DFT results

gaseous Co(CO)(NO)(NCMe), name: (acetonitrile)(carbonyl)(nitrosyl)cobalt / ωB97M-V//ωB97X-D3(BJ) (remark: spin-contaminated) / N-centred 2p character of the orbital holding the additional electron in the structurally rearranged anion: 50 % / Co-centred 3d character of the orbital holding the additional electron in the structurally rearranged anion: 26 % / O-centred 2p character of the orbital holding the additional electron in the structurally rearranged anion: 14 % / C-centred 2p character of the orbital holding the additional electron in the structurally rearranged anion: 4 % / √⟨r²⟩ for the orbital holding the added electron in the rearranged anion: 1.9 Å